Relaxed structures from a DFT study of these cases:
- solid Li4Rb4(OtBu)8; molecular crystal
- gaseous Li4Rb4(OtBu)8

They can include metastable forms, forms that only their symmetry keeps from distorting, and reference structures, such as a clean host or a free molecule. Many lattices were held, and may come from another functional.

The crystal (LiRbC8H18O2), relaxed in rev-vdW-DF2 with the lattice free:
{"group": "P2_1", "cell": {"a": 11.653, "b": 16.995, "c": 12.782, "beta": 110.12}, "sites": [["C", "2a", 0.0417, 0.0443, 0.6683], ["C", "2a", 0.0424, 0.4554, 0.6691], ["C", "2a", 0.0566, 0.9968, 0.7752], ["C", "2a", 0.0568, 0.5032, 0.7757], ["C", "2a", 0.0603, 0.7501, 0.9717], ["C", "2a", 0.0697, 0.0092, 0.2111], ["C", "2a", 0.0697, 0.4908, 0.2111], ["C", "2a", 0.0797, 0.2502, 0.0842], ["C", "2a", 0.0835, 0.25, 0.5589], ["C", "2a", 0.0976, 0.6768, 0.0466], ["C", "2a", 0.0979, 0.8232, 0.0468], ["C", "2a", 0.1013, 0.25, 0.4451], ["C", "2a", 0.1441, 0.0425, 0.8754], ["C", "2a", 0.1442, 0.4578, 0.8762], ["C", "2a", 0.1753, 0.1762, 0.4381], ["C", "2a", 0.1755, 0.3236, 0.4381], ["C", "2a", 0.2794, 0.6764, 0.3605], ["C", "2a", 0.2795, 0.8238, 0.3607], ["C", "2a", 0.2964, 0.2501, 0.8955], ["C", "2a", 0.333, 0.7501, 0.431], ["C", "2a", 0.3639, 0.1357, 0.2262], ["C", "2a", 0.3639, 0.3644, 0.2262], ["C", "2a", 0.4216, 0.2501, 0.8791], ["C", "2a", 0.4307, 0.324, 0.812], ["C", "2a", 0.4307, 0.1763, 0.8121], ["C", "2a", 0.46, 0.0481, 0.1234], ["C", "2a", 0.4603, 0.4521, 0.1236], ["C", "2a", 0.4616, 0.9521, 0.6685], ["C", "2a", 0.4617, 0.548, 0.6686], ["C", "2a", 0.4728, 0.75, 0.4588], ["C", "2a", 0.4862, 0.1007, 0.2275], ["C", "2a", 0.4863, 0.3994, 0.2276], ["H", "2a", 0.0026, 0.1032, 0.6705], ["H", "2a", 0.0035, 0.3965, 0.6715], ["H", "2a", 0.0187, 0.9877, 0.404], ["H", "2a", 0.0195, 0.5118, 0.4046], ["H", "2a", 0.0327, 0.1976, 0.5688], ["H", "2a", 0.0329, 0.3025, 0.5688], ["H", "2a", 0.0515, 0.675, 0.1088], ["H", "2a", 0.0519, 0.825, 0.1091], ["H", "2a", 0.0619, 0.4572, 0.1351], ["H", "2a", 0.0622, 0.0431, 0.1353], ["H", "2a", 0.0739, 0.6225, 0.9964], ["H", "2a", 0.0744, 0.8776, 0.9967], ["H", "2a", 0.1091, 0.9511, 0.2046], ["H", "2a", 0.1092, 0.5489, 0.2048], ["H", "2a", 0.1099, 0.3029, 0.1371], ["H", "2a", 0.1102, 0.1976, 0.1372], ["H", "2a", 0.113, 0.1032, 0.8811], ["H", "2a", 0.1131, 0.3972, 0.8823], ["H", "2a", 0.1234, 0.1226, 0.4416], ["H", "2a", 0.1237, 0.3773, 0.4416], ["H", "2a", 0.1273, 0.2502, 0.023], ["H", "2a", 0.1312, 0.0523, 0.6576], ["H", "2a", 0.132, 0.4475, 0.6587], ["H", "2a", 0.1338, 0.0402, 0.2834], ["H", "2a", 0.134, 0.4596, 0.2832], ["H", "2a", 0.152, 0.4882, 0.9548], ["H", "2a", 0.1522, 0.0124, 0.9542], ["H", "2a", 0.1717, 0.25, 0.6282], ["H", "2a", 0.1788, 0.6762, 0.3368], ["H", "2a", 0.179, 0.8241, 0.3371], ["H", "2a", 0.193, 0.1757, 0.3586], ["H", "2a", 0.1931, 0.324, 0.3585], ["H", "2a", 0.1968, 0.6774, 0.0935], ["H", "2a", 0.1972, 0.8224, 0.0936], ["H", "2a", 0.2181, 0.2501, 0.8163], ["H", "2a", 0.2356, 0.0462, 0.8678], ["H", "2a", 0.2358, 0.4541, 0.8689], ["H", "2a", 0.2646, 0.1737, 0.5063], ["H", "2a", 0.2647, 0.3261, 0.5063], ["H", "2a", 0.2889, 0.3028, 0.9432], ["H", "2a", 0.2889, 0.1975, 0.9432], ["H", "2a", 0.2967, 0.0899, 0.2258], ["H", "2a", 0.2968, 0.4103, 0.2257], ["H", "2a", 0.3015, 0.6738, 0.2833], ["H", "2a", 0.3017, 0.8266, 0.2835], ["H", "2a", 0.3159, 0.6225, 0.4089], ["H", "2a", 0.3162, 0.8776, 0.4093], ["H", "2a", 0.3236, 0.1723, 0.1512], ["H", "2a", 0.3237, 0.3279, 0.1511], ["H", "2a", 0.3588, 0.3264, 0.7288], ["H", "2a", 0.3588, 0.1738, 0.7289], ["H", "2a", 0.3779, 0.3269, 0.3], ["H", "2a", 0.3779, 0.1732, 0.3001], ["H", "2a", 0.379, 0.9833, 0.67], ["H", "2a", 0.3792, 0.5167, 0.6703], ["H", "2a", 0.3903, 0.0033, 0.1206], ["H", "2a", 0.3905, 0.4969, 0.1207], ["H", "2a", 0.4222, 0.3774, 0.8579], ["H", "2a", 0.4223, 0.1228, 0.8579], ["H", "2a", 0.4256, 0.084, 0.047], ["H", "2a", 0.426, 0.4162, 0.0471], ["H", "2a", 0.4382, 0.5839, 0.5922], ["H", "2a", 0.4382, 0.9162, 0.5921], ["H", "2a", 0.4562, 0.9836, 0.8747], ["H", "2a", 0.4565, 0.5166, 0.8749], ["H", "2a", 0.4721, 0.0026, 0.3355], ["H", "2a", 0.4722, 0.4975, 0.3356], ["H", "2a", 0.4797, 0.6749, 0.1998], ["H", "2a", 0.4798, 0.8254, 0.1999], ["H", "2a", 0.4866, 0.3026, 0.4916], ["H", "2a", 0.4867, 0.1973, 0.4918], ["H", "2a", 0.499, 0.7501, 0.3837], ["Li", "2a", 0.0472, 0.8218, 0.7657], ["Li", "2a", 0.0473, 0.6782, 0.7658], ["Li", "2a", 0.4099, 0.75, 0.6724], ["Li", "2a", 0.4869, 0.7501, 0.8746], ["O", "2a", 0.0128, 0.75, 0.6434], ["O", "2a", 0.1033, 0.9221, 0.7678], ["O", "2a", 0.1034, 0.5779, 0.768], ["O", "2a", 0.1156, 0.75, 0.8888], ["O", "2a", 0.3039, 0.75, 0.5286], ["O", "2a", 0.4316, 0.8379, 0.7726], ["O", "2a", 0.4317, 0.6622, 0.7727], ["O", "2a", 0.4846, 0.7502, 0.0169], ["Rb", "2a", 0.18, 0.8704, 0.5938], ["Rb", "2a", 0.1801, 0.6296, 0.5939], ["Rb", "2a", 0.3122, 0.8702, 0.9405], ["Rb", "2a", 0.3123, 0.63, 0.9406]]}

A free molecule (32 C, 72 H, 4 Li, 8 O and 4 Rb atoms), relaxed in rev-vdW-DF2:
120
pbc="F F F"
H 3.407 3.628 1.687
H 4.18 3.753 3.287
H 2.408 3.598 3.179
H 4.866 1.656 1.095
H 5.669 1.74 2.684
H 4.911 0.213 2.165
H 4.233 1.681 4.835
H 2.457 1.555 4.689
H 3.49 0.158 4.27
H -1.757 4.859 0.76
H -2.424 6.026 -0.408
H -0.837 5.279 -0.725
H -1.681 4.493 -2.997
H -3.296 5.191 -2.685
H -3.135 3.46 -3.098
H -4.42 2.863 -0.995
H -4.545 4.574 -0.52
H -3.816 3.403 0.608
H 2.69 -1.418 -4.769
H 1.248 -2.465 -4.875
H 2.87 -3.146 -5.185
H 4.014 -2.944 -1.58
H 4.531 -3.378 -3.227
H 4.296 -1.662 -2.806
H 0.851 -4.265 -3.132
H 2.485 -4.932 -3.37
H 1.974 -4.426 -1.739
H -4.882 -1.379 1.796
H -5.64 -2.944 1.408
H -4.85 -2.007 0.114
H -2.379 -4.764 0.781
H -4.15 -4.959 0.804
H -3.392 -3.979 -0.477
H -2.408 -3.872 3.162
H -4.183 -4.063 3.233
H -3.441 -2.475 3.581
H 0.426 3.085 -3.878
H 1.844 4.16 -3.793
H 0.733 4.032 -2.398
H 1.879 1.121 -4.467
H 3.343 2.133 -4.401
H 3.237 0.646 -3.413
H 3.827 3.533 -2.343
H 3.795 2.068 -1.339
H 2.765 3.461 -0.921
H -1.383 -0.766 4.68
H -1.475 0.676 5.724
H 0.06 0.263 4.918
H 0.117 -2.794 4.072
H 1.672 -3.58 4.449
H 1.59 -1.806 4.297
H -1.517 1.365 -4.473
H -0.482 -0.035 -4.893
H -2.128 0.093 -5.561
H 0.147 2.597 3.821
H -1.308 3.207 2.955
H -1.349 2.984 4.715
H 3.43 -1.843 2.49
H 3.264 -2.976 1.101
H 3.527 -3.608 2.739
H -3.448 1.456 4.371
H -3.332 0.098 3.217
H -3.29 1.799 2.638
H 1.356 -5.04 2.424
H -0.145 -4.211 1.925
H 1.249 -4.338 0.797
H -3.934 -0.64 -2.343
H -4.136 -0.168 -4.043
H -3.516 1.028 -2.87
H -2.518 -2.555 -2.917
H -2.619 -2.219 -4.658
H -1.015 -2.354 -3.884
C 3.361 3.269 2.73
C 4.808 1.312 2.143
C 3.414 1.257 4.229
C -1.845 5.092 -0.316
C -2.668 4.294 -2.548
C -3.905 3.678 -0.457
C 2.305 -2.43 -4.564
C 3.904 -2.681 -2.647
C 1.904 -4.178 -2.813
C -4.783 -2.289 1.18
C -3.335 -4.246 0.593
C -3.369 -3.375 2.947
C 1.218 3.465 -3.209
C 2.666 1.508 -3.796
C 3.166 2.869 -1.761
C -1.037 0.276 4.795
C 1.204 -2.755 3.886
C -1.516 0.277 -4.662
C 3.454 1.727 2.76
C -2.503 3.91 -1.063
C 2.415 -2.74 -3.057
C -3.424 -2.97 1.46
C 2.032 2.291 -2.631
C -1.429 1.109 3.558
C 1.492 -2.84 2.373
C -2.042 -0.483 -3.426
O 2.395 1.16 2.041
O -1.719 2.757 -0.937
O 1.667 -1.822 -2.31
O -2.371 -2.1 1.154
C -0.955 2.56 3.777
C 3.02 -2.815 2.166
C -2.966 1.114 3.44
C 0.955 -4.188 1.851
C -3.493 -0.037 -3.157
C -2.047 -1.992 -3.743
O 1.186 1.439 -1.875
O -0.835 0.555 2.396
O 0.873 -1.755 1.703
O -1.215 -0.207 -2.308
Li 1.018 0.027 2.423
Li -0.729 1.637 -1.98
Li 0.701 -0.297 -2.56
Li -0.98 -1.339 2.049
Rb 0.502 2.734 0.752
Rb 2.841 -0.428 -0.196
Rb -2.841 0.443 0.133
Rb -0.506 -2.714 -0.813

A free molecule (32 C, 72 H, 4 Li, 8 O and 4 Rb atoms), relaxed in rev-vdW-DF2:
120
pbc="F F F"
H -2.158 3.794 -5.036
H -1.661 2.087 -4.865
H -0.556 3.395 -4.353
H -1.075 4.756 -2.271
H -2.689 5.167 -2.905
H -2.546 4.389 -1.309
H -4.28 3.284 -3.643
H -3.753 1.587 -3.512
H -4.108 2.54 -2.032
H 0.173 2.978 4.678
H 1.719 3.495 5.408
H 1.429 1.767 5.061
H 3.558 1.66 3.677
H 3.879 3.385 3.983
H 3.787 2.794 2.305
H 2.011 4.507 1.762
H 2.069 5.13 3.431
H 0.513 4.596 2.748
H -3.055 -3.542 2.983
H -4.674 -4.073 2.445
H -4.312 -2.331 2.599
H -4.229 -2.881 -1.13
H -5.371 -3.677 -0.018
H -5.012 -1.944 0.187
H -2.453 -4.593 -0.588
H -1.967 -4.88 1.117
H -3.562 -5.422 0.535
H 5.207 -1.302 -0.353
H 5.772 -2.992 -0.322
H 4.55 -2.454 0.858
H 2.53 -4.471 -1.594
H 4.181 -4.875 -1.06
H 2.988 -4.303 0.134
H 3.439 -2.831 -3.308
H 5.113 -3.216 -2.817
H 4.544 -1.523 -2.796
H -4.234 1.641 0.669
H -5.07 1.617 2.235
H -4.364 0.106 1.598
H -2.72 3.434 1.371
H -3.449 3.536 2.986
H -1.69 3.272 2.837
H -3.779 1.473 4.392
H -2.016 1.214 4.367
H -3.121 -0.094 3.855
H 3.086 0.671 -3.825
H 3.549 2.351 -4.197
H 1.829 1.883 -4.209
H 1.475 -1.236 -4.572
H 0.195 -1.619 -5.751
H 0.218 -0.024 -4.955
H -0.183 -0.553 4.926
H -1.288 -1.861 4.414
H 0.035 -2.205 5.556
H 1.269 3.721 -2.481
H 2.281 3.856 -1
H 2.983 4.207 -2.591
H -2.19 -0.373 -4.084
H -2.598 -1.92 -3.261
H -2.187 -1.913 -4.987
H 4.827 2.43 -2.028
H 4.31 0.788 -1.552
H 4.004 2.195 -0.474
H -0.344 -3.691 -4.424
H 0.852 -3.306 -3.155
H -0.876 -3.581 -2.735
H 2.829 -1.916 3.065
H 2.43 -2.134 4.781
H 2.243 -0.521 4.038
H 1.314 -3.709 2.363
H 0.809 -4.052 4.029
H -0.431 -3.687 2.799
C -1.613 3.083 -4.393
C -2.124 4.416 -2.329
C -3.672 2.584 -3.046
C 1.26 2.792 4.692
C 3.355 2.682 3.315
C 1.595 4.379 2.777
C -3.893 -3.307 2.304
C -4.572 -2.92 -0.08
C -2.812 -4.618 0.457
C 4.889 -2.346 -0.188
C 3.341 -4.178 -0.905
C 4.246 -2.567 -2.604
C -4.216 1.196 1.68
C -2.67 3.026 2.396
C -2.956 0.997 3.832
C 2.792 1.726 -3.693
C 0.404 -1.101 -4.8
C -0.24 -1.622 4.661
C -2.189 3.009 -2.963
C 1.831 2.933 3.266
C -3.38 -3.236 0.851
C 3.738 -2.706 -1.154
C -2.873 1.497 2.376
C 2.659 2.063 -2.194
C -0.463 -1.633 -3.641
C 0.677 -1.927 3.46
O -1.461 2.093 -2.194
O 1.214 2.02 2.404
O -2.394 -2.251 0.732
O 2.641 -1.863 -0.942
C 2.274 3.55 -2.061
C -1.947 -1.447 -4.017
C 4.032 1.855 -1.524
C -0.189 -3.142 -3.481
C 2.131 -1.604 3.862
C 0.585 -3.434 3.145
O -1.801 0.854 1.706
O 1.676 1.232 -1.6
O -0.153 -0.933 -2.448
O 0.278 -1.152 2.341
Li -0.034 0.992 -2.461
Li -0.07 0.734 2.549
Li -1.584 -1.058 1.847
Li 1.688 -0.668 -1.935
Rb -0.173 2.869 0.146
Rb -2.689 -0.11 -1.02
Rb 2.689 0.11 1.02
Rb 0.173 -2.869 -0.146
